{"compound": "gaseous GaCl(NMe2)", "system": "name: chloro(dimethylamido)gallium", "method": "ωB97M-V without VV10//ωB97X-D3(BJ)", "permanent dipole moment (PDM) [D]": 2.60}
{"compound": "gaseous Mn(NH2NH)Cp", "method": "ωB97X-D3(BJ)", "electric dipole magnitude [D]": 1.84}
{"compound": "gaseous Al(iPr-fmd)3", "system": "iPr-fmd: N,N'-diisopropylformamidinato", "method": "PBE0-D3(BJ)", "dipole moment of the molecule, μ [D]": 0.07, "HOMO level [eV]": -5.50, "computed E_gap (HOMO-LUMO) [eV]": 5.30, "E_ZPE [kJ mol⁻¹]": 1714.1, "S°(298 K) [J/(mol K)]": 864, "harmonic wavenumber of the strongest infrared band [cm⁻¹]": 1666}
{"compound": "gaseous Ti(NH2)", "system": "name: amidotitanium", "method": "ωB97M-V without VV10//ωB97X-D3(BJ)", "permanent dipole moment (PDM) [D]": 0.56}
{"compound": "isolated system of one neutral titanium atom and one neutral rhodium atom", "system": "sign convention: + for a positive Rh end, state: lowest found", "method": "scalar-relativistic r2SCAN", "dipole moment with the atoms 0.6 Å apart [D]": -3.08, "dipole moment with the atoms 0.7 Å apart [D]": -2.40, "dipole moment with the atoms 0.8 Å apart [D]": -2.36, "dipole moment with the atoms 0.9 Å apart [D]": -2.82, "dipole moment with the atoms 1 Å apart [D]": -3.22, "dipole moment with the atoms 1.1 Å apart [D]": -3.27}
{"compound": "an isolated pair of neutral Te and Hg atoms", "system": "lowest electronic state found, positive if the Hg end is positive", "method": "scalar-relativistic r2SCAN", "dipole moment with the atoms 0.4 Å apart [D]": -3.14, "dipole moment with the atoms 0.45 Å apart [D]": -3.57, "dipole moment with the atoms 0.5 Å apart [D]": -0.53, "dipole moment with the atoms 0.6 Å apart [D]": -1.47, "dipole moment with the atoms 0.7 Å apart [D]": -1.41, "dipole moment with the atoms 0.8 Å apart [D]": 0.67}
{"compound": "gaseous Ti(NH2NH)Br3", "method": "ωB97X-D3(BJ)", "electric dipole magnitude [D]": 5.80}
{"compound": "gaseous Nb((CH3)3CN)(N(CH3)2)2(SiH3)", "method": "ωB97X-D3(BJ)", "electric dipole magnitude [D]": 3.60}
{"compound": "isolated system of one neutral fluorine atom and one neutral titanium atom", "system": "sign convention: + for a positive Ti end, state: lowest found", "method": "scalar-relativistic r2SCAN", "dipole moment with the atoms 0.4 Å apart [D]": 1.25, "dipole moment with the atoms 0.45 Å apart [D]": 1.19, "dipole moment with the atoms 0.5 Å apart [D]": 1.19, "dipole moment with the atoms 0.6 Å apart [D]": 0.47, "dipole moment with the atoms 0.7 Å apart [D]": -0.67, "dipole moment with the atoms 0.8 Å apart [D]": -2.14}
{"compound": "an isolated pair of neutral Co and Y atoms", "system": "lowest electronic state found, positive if the Y end is positive", "method": "scalar-relativistic r2SCAN", "dipole moment with the atoms 0.25 Å apart [D]": 7.15, "dipole moment with the atoms 0.3 Å apart [D]": 4.46, "dipole moment with the atoms 0.35 Å apart [D]": 4.19, "dipole moment with the atoms 0.4 Å apart [D]": 3.11, "dipole moment with the atoms 0.45 Å apart [D]": 1.74, "dipole moment with the atoms 0.5 Å apart [D]": 0.95}
{"compound": "gaseous SnH(OMe)3", "system": "name: hydridotrimethoxotin", "method": "ωB97M-V without VV10//ωB97X-D3(BJ)", "permanent dipole moment (PDM) [D]": 1.02}
{"compound": "gaseous MoOBr2", "method": "ωB97X-D3(BJ)", "electric dipole magnitude [D]": 0.15}
{"compound": "gaseous AsHEt", "system": "name: ethylhydridoarsenic", "method": "ωB97M-V without VV10//ωB97X-D3(BJ)", "permanent dipole moment (PDM) [D]": 1.07}
{"compound": "gaseous Ti(HCOO)CpCl2", "method": "ωB97X-D3(BJ)", "electric dipole magnitude [D]": 2.76}
{"compound": "gaseous Ni(MeCp)F", "system": "name: fluoro(methylcyclopentadienyl)nickel", "method": "ωB97M-V without VV10//ωB97X-D3(BJ)", "permanent dipole moment (PDM) [D]": 3.82}
{"compound": "an isolated pair of neutral Si and Os atoms", "system": "lowest electronic state found, positive if the Os end is positive", "method": "scalar-relativistic r2SCAN", "dipole moment with the atoms 1.2 Å apart [D]": 1.64, "dipole moment with the atoms 1.3 Å apart [D]": 0.15, "dipole moment with the atoms 1.4 Å apart [D]": -0.80, "dipole moment with the atoms 1.5 Å apart [D]": -0.25, "dipole moment with the atoms 1.6 Å apart [D]": 0.32, "dipole moment with the atoms 1.8 Å apart [D]": 0.80}
{"compound": "isolated system of one neutral chlorine atom and one neutral gallium atom", "system": "sign convention: + for a positive Ga end, state: lowest found", "method": "scalar-relativistic r2SCAN", "dipole moment with the atoms 0.2 Å apart [D]": 0.17, "dipole moment with the atoms 0.25 Å apart [D]": -5.72, "dipole moment with the atoms 0.3 Å apart [D]": -5.65, "dipole moment with the atoms 0.35 Å apart [D]": -5.85, "dipole moment with the atoms 0.4 Å apart [D]": -2.39, "dipole moment with the atoms 0.45 Å apart [D]": -3.42}
{"compound": "isolated system of one neutral ruthenium atom and one neutral lutetium atom", "system": "sign convention: + for a positive Lu end, state: lowest found", "method": "scalar-relativistic r2SCAN", "dipole moment with the atoms 0.35 Å apart [D]": 0.23, "dipole moment with the atoms 0.4 Å apart [D]": 2.48, "dipole moment with the atoms 0.45 Å apart [D]": -1.32, "dipole moment with the atoms 0.5 Å apart [D]": 1.28, "dipole moment with the atoms 0.6 Å apart [D]": 0.62, "dipole moment with the atoms 0.7 Å apart [D]": 2.76}
{"compound": "gaseous Ti(GeH3)Cl3", "system": "name: trichloro(germyl)titanium", "method": "ωB97M-V without VV10//ωB97X-D3(BJ)", "permanent dipole moment (PDM) [D]": 0.24}
{"compound": "gaseous HCHO", "method": "ωB97X-D3(BJ)", "electric dipole magnitude [D]": 2.44}
{"compound": "gaseous TiH(CH3)Cl2", "method": "ωB97X-D3(BJ)", "electric dipole magnitude [D]": 1.76}
{"compound": "gaseous InCl2(hfac)", "system": "hfac: hexafluoroacetylacetonato", "method": "PBE0-D3(BJ)", "dipole moment of the molecule, μ [D]": 2.01, "HOMO level [eV]": -8.77, "computed E_gap (HOMO-LUMO) [eV]": 5.17, "E_ZPE [kJ mol⁻¹]": 182.7, "S°(298 K) [J/(mol K)]": 560, "harmonic wavenumber of the strongest infrared band [cm⁻¹]": 1701}
{"compound": "gaseous W(NtBu)2(NEtMe)2", "method": "PBE0-D3(BJ)", "dipole moment of the molecule, μ [D]": 0.54, "HOMO level [eV]": -5.61, "computed E_gap (HOMO-LUMO) [eV]": 5.33, "E_ZPE [kJ mol⁻¹]": 1244.4, "S°(298 K) [J/(mol K)]": 741, "harmonic wavenumber of the strongest infrared band [cm⁻¹]": 1303}
{"compound": "isolated system of one neutral krypton atom and one neutral cesium atom", "system": "sign convention: + for a positive Cs end, state: lowest found", "method": "scalar-relativistic r2SCAN", "dipole moment with the atoms 0.7 Å apart [D]": -0.70, "dipole moment with the atoms 0.8 Å apart [D]": -0.03, "dipole moment with the atoms 0.9 Å apart [D]": 0.35, "dipole moment with the atoms 1 Å apart [D]": 0.34, "dipole moment with the atoms 1.1 Å apart [D]": 0.74, "dipole moment with the atoms 1.2 Å apart [D]": 0.71}